crystal, case, method, remark, "EB(Zn 2p) − ⟨EB(Zn 2p, defect-free film)⟩ [eV]"
low-density a-InGaZnO4 model with ρ = 4.75 g·cm⁻³, "Zn atom (neighbours O at 1.97, 2.03, 2.06 and 2.16 Å; H at 1.71 Å; nearest metal In at 2.99 Å; 1.71 Å from the defect) at interstitial H (charge -1; as H on metal; nearest metals Zn at 1.7 Å, In at 1.8 Å, Zn at 2.9 Å, In at 3.2 Å and Ga at 3.3 Å)", HSE06 ΔSCF on r2SCAN geometries, "not checked against measurements; a learned potential made the glass; usually not the lowest form at this charge; without the cell's charged background, about 0.2 eV higher per unit of positive charge", -0.26